Computed values

Task: estimate the r2SCAN meta-GGA result for a Ga atom (neighbours O at 1.83, 1.83 and 1.88 Å; nearest metal Ga at 3.14 Å; 1.73 Å from the defect) with the most spin in its sphere at an O vacancy (charge +1; the missing O was bonded to 2 Ga and 2 Zn; nearest metals Ga at 1.7 Å, Zn at 2.1 Å, Zn at 2.3 Å, Ga at 2.6 Å and Zn at 3.5 Å) in InGaZnO4 in a low-density amorphous state at 5.24 g/cm³ (remark: not checked against measurements; a learned potential made the glass; the structure isn't a minimum in HSE06; this method's Ga and In couplings were 30 to 70% too small in two measured radicals; the isotropic part lacks core polarization; this form is never the stable one in HSE06).
Answer: isotropic hyperfine parameter for ⁶⁹Ga 1853 MHz, ⁶⁹Ga hyperfine tensor eigenvalue closest to zero 1786 MHz, principal value of A(⁶⁹Ga) with the second-largest magnitude 1789 MHz and ⁶⁹Ga HFC tensor principal value of greatest magnitude 1984 MHz